lithium orthoborate (R3) by DFT-r2SCAN → magnetization M 0.00 μB per atom
RbCu2VSe4 (Ama2) by DFT-PBE → magnetization M 0.00 μB per atom
VFe (Cmmm) by DFT-r2SCAN → magnetization M 0.71 μB per atom; vs measured: VFe (CuZn type, Pm-3m): saturation moment per atom = 0.49 μB (0 K, ordered state)
CaMn3O6 (C2/c) by r2SCAN+U → magnetization M 0.00 μB per atom
SrGa2Se4 (Cc) by r2SCAN+D3 → magnetization M 0.00 μB per atom
SnBr2 (Pnma) by vdW-DF-cx → magnetization M 0.00 μB per atom
Rb2Eu2OTe2 (I4/mmm) by r2SCAN+rVV10 (remark: the magnetic order is undecided) → magnetization M 2.00 μB per atom
Zr2Ti3Si4 (P21/c) by DFT-r2SCAN → magnetization M 0.00 μB per atom